Simulation summary

formula & system & method & remark & C 1s core-level binding energy (CLBE, from the surface's pre-adsorption vacuum level, aligned to one measured peak) [eV] \\
\hline
bare α-quartz SiO$_{2}$(0001) surface closed by Si–O–Si bridges & C atom (bonded to 3 H and C; one of 2 alike) of intact adsorbed AlMe2(OiPr), surface concentration Γ = 0.70 nm⁻² & HSE06 ΔSCF on r2SCAN+rVV10 geometries & its lab check passed, but had no case like this & 290.59 \\